Formula	Symmetry	Functional	Remark	Formation energy [eV/atom]
SnGe10Si	Pm	LAK	doubtful: it includes the strain energy of another functional's geometry	0.1